DFT results

| compound | symmetry | system | theory | remark | result |
|---|---|---|---|---|---|
| tetragonal Fe<sub>4</sub>Ni<sub>2</sub>AlGa | P-4m2 | m/n superlattice, m = 2, n = 2 | DFT-LDA | - | density of states within about 0.4 eV of the Fermi level 0.781 states/eV per atom; spin polarisation near the Fermi level -32.17 %; largest spin moment on one atom 2.566 μB |
| TaTiCo2Pt2Al2 | Pmm2 | 1 + 1 superlattice | r2SCAN meta-GGA | - | density of states within about 0.4 eV of the Fermi level 0.713 states/eV per atom |
| merenskyite (palladium ditelluride) | - | - | optB88-vdW | - | density of states within about 0.4 eV of the Fermi level 0.514 states/eV per atom; shear modulus (Hill average) 22.20 GPa; Young's modulus (Hill average) 58.20 GPa; elastic constant C11 110.5 GPa; elastic constant C12 40.07 GPa; elastic constant C13 33.44 GPa |
| monoclinic HfTiI<sub>5</sub>Br | Cm | m/n superlattice, m = 1, n = 1 | r2SCAN+D3(BJ) | - | density of states within about 0.4 eV of the Fermi level 0.311 states/eV per atom |
| tetragonal TiNbMoRu<sub>4</sub>Ag | P4/mmm | m/n superlattice, m = 1, n = 1 | BLYP | - | density of states within about 0.4 eV of the Fermi level 0.649 states/eV per atom |
| cubic LiIrNiGa | F-43m | - | r2SCAN meta-GGA | - | density of states within about 0.4 eV of the Fermi level 0.333 states/eV per atom |
| hexagonal Pd<sub>4</sub>TeS | P-6m2 | m/n superlattice, m = 1, n = 1 | HSE06 hybrid DFT | - | density of states within about 0.4 eV of the Fermi level 0.437 states/eV per atom; shear modulus (Hill average) 18.61 GPa; Young's modulus (Hill average) 53.29 GPa; highest zone-centre vibration of the computed cell 206.0 cm⁻¹; Poisson's ratio (Hill average) 0.431; longitudinal speed of sound in a polycrystal 4.090 km/s |
| tetragonal CoNi<sub>3</sub>Se<sub>2</sub>S<sub>2</sub> | P-42m | m/n superlattice, m = 2, n = 2 | MGGAC | - | density of states within about 0.4 eV of the Fermi level 0.633 states/eV per atom; spin polarisation near the Fermi level 36.06 %; largest spin moment on one atom 1.800 μB |
| orthorhombic MoIrCo<sub>2</sub> | Ama2 | - | DFT-LDA | - | density of states within about 0.4 eV of the Fermi level 0.988 states/eV per atom; spin polarisation near the Fermi level 0.57 %; largest spin moment on one atom 0.345 μB |
| tetragonal SnGeSi<sub>2</sub>C<sub>2</sub> | I-4m2 | m/n superlattice, m = 1, n = 1 | LAK | - | density of states within about 0.4 eV of the Fermi level 0.233 states/eV per atom |
| BaLiAgGa | P21/m | 2 + 2 superlattice | DFT (PBEsol) | - | density of states within about 0.4 eV of the Fermi level 0.603 states/eV per atom |
| trigonal TiMoS<sub>2</sub>TeSe | P3m1 | m/n superlattice, m = 2, n = 2 | mBEEF | - | density of states within about 0.4 eV of the Fermi level 0.350 states/eV per atom |
| rhombohedral CdSbP | R3m | - | DFT (PBEsol) | - | density of states within about 0.4 eV of the Fermi level 0.359 states/eV per atom |
| Cu6InSn | P4/nmm | 2 + 2 superlattice | DFT-LDA | - | density of states within about 0.4 eV of the Fermi level 0.260 states/eV per atom |
| cubic Nb<sub>6</sub>TeS | F4<sub>1</sub>32 | m/n superlattice, m = 2, n = 2 | HSE06 hybrid DFT | - | density of states within about 0.4 eV of the Fermi level 0.473 states/eV per atom |
| Fe3Cd | Pm-3n | - | DFT-LDA | - | density of states within about 0.4 eV of the Fermi level 0.971 states/eV per atom; spin polarisation near the Fermi level -39.89 %; largest spin moment on one atom 2.322 μB |
| monoclinic Ag<sub>2</sub>ZnCdInGa | Pm | m/n superlattice, m = 2, n = 2 | DFT-LDA | doubtful: the cells may differ in a second way, such as a distortion that only some of them made, so their differences needn't come from the stated change | density of states within about 0.4 eV of the Fermi level 0.259 states/eV per atom |
| tetragonal Ba<sub>8</sub>PbGeP<sub>2</sub> | P4/mmm | m/n superlattice, m = 1, n = 1 | DFT (PBEsol) | - | density of states within about 0.4 eV of the Fermi level 0.645 states/eV per atom; shear modulus (Hill average) 9.77 GPa; Young's modulus (Hill average) 26.03 GPa; elastic constant C11 39.88 GPa; elastic constant C12 24.05 GPa; elastic constant C13 12.90 GPa |
| orthorhombic Cu<sub>2</sub>As<sub>2</sub>SeS | Pmc2<sub>1</sub> | m/n superlattice, m = 1, n = 1 | AM05 | - | density of states within about 0.4 eV of the Fermi level 0.101 states/eV per atom |
| hexagonal Y<sub>2</sub>Ag<sub>2</sub>SiGe | P-6m2 | m/n superlattice, m = 1, n = 1 | HSE06 hybrid DFT | - | density of states within about 0.4 eV of the Fermi level 0.247 states/eV per atom |
| Zr2PdAuGa2 | P-6m2 | 1 + 1 superlattice | DFT-LDA | - | density of states within about 0.4 eV of the Fermi level 0.593 states/eV per atom |
| monoclinic BaSrEuBi<sub>2</sub> | P2/m | m/n superlattice, m = 1, n = 1 | r2SCAN+SOC | - | density of states within about 0.4 eV of the Fermi level 1.029 states/eV per atom; largest spin moment on one atom 6.571 μB; largest orbital moment on one atom, in size 0.171 μB |
| orthorhombic PdPtSe<sub>4</sub> | Pca2<sub>1</sub> | m/n superlattice, m = 2, n = 2 | DFT-LDA | - | density of states within about 0.4 eV of the Fermi level 0.588 states/eV per atom |
| tetragonal LaNiCuSi<sub>2</sub> | P4/nmm | - | LAK | - | density of states within about 0.4 eV of the Fermi level 0.373 states/eV per atom |